InGa4AlN6 [Cm] by DFT (PBEsol) => hole eff. mass (directional harmonic avg.) 0.483 mₑ
6H-ZnSe by HSE06@PBE => theoretical smallest direct gap 2.135 eV; vs measured: ZnSe (F-43m): band gap = 2.7 eV (bulk)